We ran GGA-PBEsol on LiPdZn2 [Fm-3m] (P = 5 GPa) and found that its incompressibility is 127 GPa. Experiment gives TaC (Fm-3m) a bulk modulus of 330 GPa. We ran AM05 on rock-salt TaC [Fm-3m] and found that its incompressibility is 352 GPa. In the lab, Be (P63/mmc) shows a bulk modulus of 114.74 GPa (298 K). We ran GGA-PBEsol on Be [P63/mmc] and found that its incompressibility is 124 GPa. When CuAu-ordered Ga2AsSb [P-4m2] is calculated with PBE+D3(BJ), the incompressibility is 57 GPa.